crystal & case & method & remark & ΔE for moving the solute from its most stable bulk Cu site to the segregation site (negative = downhill) [eV] \\
\hline
GB diffusion of Co in the Σ5 (210)[001] symmetric tilt GB of fcc Cu & - & RPBE & the same calculation in r2SCAN missed its lab check & 0.00 \\
Ru diffusion along the coincidence interface of Cu(111) with β-Si3N4(0001) & matched at 9:1 surface cells, rotated by 0°, Si3N4 strained by -0.3% and -0.3% & RPBE & the same calculation in r2SCAN missed its lab check; an idealized interface & -0.38 \\